DFT results

[DFT-r2SCAN] defect stannite ZnGa2S4: volume = 20.8 Å³ per atom
[r²SCAN+rVV10] Nb2PdTe5 (C2/m): calculated band gap with spin-orbit coupling = 0.00 eV
[DFT-r2SCAN] FeCo14Ni (Amm2): mean Bader charge (Fe) = 0.35 e, mean Bader charge (Co) = -0.01 e, mean Bader charge (Ni) = -0.25 e
[DFT-r2SCAN] Sc4AlN2S (P-6m2): resistivity times mean free path along worst axis = 184 ×10⁻¹⁶ Ω m²